Calculated properties

formula & symmetry & case & functional & remark & result \\
\hline
ordered Mg$_{0.75}$Zn$_{0.25}$O & Pmmm & -3% [010] uniaxial strain & rigid-ion Morse (force field) & - & energy relative to the unstrained cell 7.376 meV/atom; uniaxial stress, positive in tension -8.861 GPa \\
NbIrCo$_2$ intermetallic & P4/mmm & - & GGA-PBEsol & without LO-TO splitting & highest zone-center phonon 241 cm-1 \\
K2NaSb & F-43m & - & DFT-LDA & - & calculated band gap 1.0 eV \\
Rb3TeF & Pm-3m & +2% biaxial strain in the (001) plane & mBJ & - & calculated smallest direct gap 3.776 eV \\